| Crystal | Symmetry | expt. | Method | Remark | Result |
|---|---|---|---|---|---|
| HfFe2N3 | R3m, rhombohedral | - | r²SCAN | - | E_f -0.7 eV per atom |
| Cr5O8 | C2 | - | r2SCAN+U | the magnetic order is undecided | net magnetization 0.0 μ_B/atom |
| SnLu2Te4 | P6_3/mmc, hexagonal | - | r2SCAN+rVV10 | - | E_f -1.1 eV per atom |
| BeBCN3 | P2_1, monoclinic | - | r²SCAN | - | atomic volume 8 Å^3/atom |
| Bi2PbSr4Rb2 | P-3m1, trigonal | - | HSE | - | theoretical band gap 0.7 eV |
| Bi2Cu7S7 | R3m | - | r²SCAN | - | atomic volume 19 Å^3/atom |
| Sr2MnAlAsO3 | P4/nmm | - | r²SCAN | - | cohesion energy 5.14 eV per atom |
| Sn19Al4Ba4 | I-43m, cubic | - | r2SCAN+rVV10 | - | net magnetization 0.0 μ_B/atom |
| Ra2LaBiO6 | C2/m | - | HSE06 with spin-orbit coupling | - | direct–fundamental bandgap difference ΔEg in HSE06 with SOC 0.30 eV |
| NbEuBa2O6 | I4/m, tetragonal | - | r²SCAN | - | energy released on CO2 uptake 2.06 eV per molecule; gravimetric CO2 uptake in the first step 8.3 % |
| siderite (ferrous carbonate) | - | bulk modulus = 117 GPa (siderite, 300 K) | r²SCAN | - | B0 124 GPa |
| FeNa2RbO2 | I4/mmm, tetragonal | - | r²SCAN | - | atomic volume 18 Å^3/atom |